- Ta5W3 (space group No. 123), -2.4% uniaxial strain along [001], other dimensions held: TASK D(E) averaged from about 0.2 eV below to about 0.2 eV above E_F 0.797 states/eV per atom
- PtFe6Ni7 (space group No. 123): PET-OMat-S (machine-learned potential) average volume per atom 11.6 Å3/atom
- LiAgC2 (space group No. 187), -3% biaxial strain in the (0001) plane: HSE06 lattice parameter a 3.715 Å, cell parameter along the c axis 5.333 Å, theoretical density 3.618 g/cc, average nearest-neighbor distance 1.688 Å, shortest Ag–X distance (X in the first shell) 2.049 Å, distance from Ag to its farthest first-shell neighbor 2.049 Å
- PdAuCu3In (space group P3m1): PBEsol average volume per atom 14.3 Å3/atom
- Ag4Sn (space group No. 166): WC D(E) averaged from about 0.2 eV below to about 0.2 eV above E_F 0.271 states/eV per atom
- B7N4P3 (space group No. 119), +3% uniaxial strain along [100]: PBEsol energy difference ΔE with respect to the unstrained lattice 11.05 meV atom⁻¹, σ (uniaxial, tension positive) 14.44 GPa
- MoMnIrGe (space group No. 216): rSCAN (remark: doubtful) magnetization M 0.52 μB per atom
- DyCu2Si2 (space group No. 139), +2% uniaxial strain along [001]: PBEsol (remark: doubtful: the run may have ended in a false, metastable or unconverged electronic or spin state) magnetization M 0.95 μB per atom
- Mo3Pt5 (space group No. 25), +2.4% uniaxial strain along [100]: PET-OMat-S (machine-learned potential) average volume per atom 15.6 Å3/atom
- Ti2TaIr (space group No. 40): BEEF-vdW computed band-gap energy 0.00 eV
- C9H3Cl2NO2S (space group C2/c), at 4.5 GPa: DD-r2SCANH computed band-gap energy 4.65 eV
- Ge2PbCl7F (space group No. 8): HLE17 computed smallest direct gap 2.410 eV
- Mg2MnTeO6 (space group No. 1), spins up-up-down: PBEsol largest local magnetic moment (spin contribution) 4.352 Bohr magnetons, ΔE vs. the calculation with initially parallel spins -24.21 meV per Mn atom
- MnAl2 (space group P4/mmm): r2SCAN magnetization M 0.61 μB per atom
- BaSr2Sc4O9 (space group No. 166): AM05 orientationally averaged effective hole mass (harmonic average) 1.270 m_e
- Sc3CoSn3Ge2 (space group No. 189): PBEsol average volume per atom 19.2 Å3/atom